Calculated properties

formula	space group	case	method	remark	result	observed
intermetallic CoNiAl2	P4/mmm	(110) surface plane, film 8.2 angstroms in thickness	PBE	-	calculated Eg 0.00 eV	-
cadmium dichloride (CdCl2)	R-3m	freestanding sheet, 3-layer-thick film	PBEsol+D3(BJ)	-	energy of cleavage 0.30 J/m²	-
Fe2As	P4/nmm	(100) surface, 7.1 Å film	PBEsol	-	DOS near EF (about ±0.2 eV) 1.070 states/eV per atom; spin polarization near the Fermi level -47.33 %; highest spin moment of any atom 2.477 μ_B	-
intermetallic Cu2Al5	P-1	gallium atom occupying an aluminum lattice site (Ga_Al) (next to 8 Al and 4 Cu), 1-in-25 replacement	LDA	-	energy of substitution 0.17 eV	-
tellurium-I	-	(0001) surface plane, film 11.9 angstroms in thickness	HSE06	-	ionisation energy 5.32 eV	Te (P3121): ionisation energy = 4.9 eV (photoemission threshold)
ordered AlP0.5As0.5	R3m	germanium atom occupying a phosphorus lattice site (Ge_P), in-plane biaxial strain of +1.2%, (0001) orientation (pseudocubic {111}), 1-in-7 substitution	PBE	doubtful: the moment doesn't fit the electron count, so bands are partly filled on this k-mesh	total spin moment ms of the cell 0.791 μ_B; highest spin moment of any atom 0.068 μ_B	-
BaCeO3	Pnma	(001) surface, 9.3 Å film	r2SCAN	-	mean nearest-neighbour (NN) spacing 2.273 Å; height difference between the highest and lowest nuclei in the film 8.088 Å; minimum atomic pair distance r_min 2.027 Å	-
ordered Sn0.5Si0.5O2	C222_1	-	PBE0@PBE	-	calculated smallest direct gap 5.610 eV	-
wurtzite magnesium telluride	-	(11-20) surface plane, film 11.4 angstroms in thickness	r2SCAN	doubtful: it includes the strain energy of another functional's geometry	surface energy 0.36 J/m²	-
ordered Ga0.8Al0.2P	R3m	(11-20) surface plane, film 7.7 angstroms in thickness	vdW-DF-cx	-	CBM depth below vacuum 4.14 eV	-
ordered Sn0.5Ge0.5Te	P4/mmm	neutral vacancy on the tin sublattice (V_Sn), 32-atom cell, μi = μi(pure element)	PBE	doubtful: it includes the strain energy of another functional's geometry	defect formation enthalpy ΔHf 0.26 eV	-
AlInPAs	R3m	(11-20) surface plane, film 10.2 angstroms in thickness	r2SCAN	-	calculated smallest direct gap 1.505 eV	-
intermetallic Fe4Co	I4/m	(110) surface plane, film 9.0 angstroms in thickness	PBE	-	surface energy 2.57 J/m²	-
ordered Si0.5Ge0.5	Iba2	(100) surface plane, 10.2 Å film with H-terminated surfaces	MACE-MPA-0 (machine-learned potential)	-	surface energy referenced to the bulk and molecular H2 0.089 J/m²	-
ordered Sn0.75Si0.25	P3m1	-	PBE	-	average volume per atom 32.6 Å³/atom	-
Li8SiGeO8	Amm2	-	MACE-MPA-0 (machine-learned potential)	-	average volume per atom 9.8 Å³/atom	-